DFT results

| compound | system | functional | remark | distance from Nb to its nearest neighbor [Å] |
|---|---|---|---|---|
| interstitial Nb in amorphous Si3N4 | charge 0, mean over cells' lowest sites | DFT-r2SCAN | this method missed its lab check; a learned potential made the glass; the guest binds to a flaw of the glass in some cells | 2.18 |